r2SCAN run on 4H-SiC, copper substitutional on silicon, 4H polytype, neutral defect on the hexagonal Si site with 3 unpaired electrons finished: on-site force constant of Cu along the softest direction = 10.3 eV/Å², middle eigenvalue of the on-site force-constant matrix of Cu = 10.8 eV/Å², largest eigenvalue of the on-site force-constant matrix of Cu = 10.8 eV/Å²
PBEsol run on c-BAs, copper at an interstitial site, charge state +1 finished: diagonal element of the isotropic on-site force-constant matrix of Cu = 6.6 eV/Å²
PBEsol run on zinc blende BP, copper at an interstitial site, charge state +1 finished: diagonal element of the isotropic on-site force-constant matrix of Cu = 9.4 eV/Å²
r2SCAN run on cubic InAs in No. 216, copper at an interstitial site, charge state +1 (remark: the host's gap nearly or wholly closes in this functional) finished: on-site force constant of Cu along the softest direction = 0.9 eV/Å², middle eigenvalue of the on-site force-constant matrix of Cu = 3.5 eV/Å², largest eigenvalue of the on-site force-constant matrix of Cu = 3.5 eV/Å²
PBEsol run on zinc blende InP, copper substitutional on indium, charge state -2 finished: diagonal element of the isotropic on-site force-constant matrix of Cu = 5.7 eV/Å²
r2SCAN run on sapphire (Al2O3), copper substitutional on aluminum, defect charge -2, Cu relaxes away from the ideal site finished: on-site force constant of Cu along the softest direction = 2.9 eV/Å², middle eigenvalue of the on-site force-constant matrix of Cu = 12.7 eV/Å², largest eigenvalue of the on-site force-constant matrix of Cu = 12.7 eV/Å²